r2SCAN on r2SCAN+rVV10 geometries predicts that an F atom (bonded to Mo; one of 4 alike) of intact adsorbed MoF6 on Ir(111) with a quarter monolayer of O adsorbed at fcc hollows in a (2×2) pattern (at a coverage of 0.98/nm²) (remark: partly dissociated, with a bond stretched by over 18%; a bond of the surface opens) has a ground-state q_Bader(F) of -0.55 e, a Bader charge of F with the core hole (hole charge included) of 0.04 e, a screening electrons gained by the adsorbate with the core hole (Bader count, which overstates charge transfer) of 0.67 and a highest minus lowest initial-state F 1s core-level shift (CLS) among like atoms of 0.34 eV.